Task: estimate the r2SCAN result for a two-dimensional crystal of MnPS3 (remark: not the ground state).
Answer: electron affinity χ 4.83 eV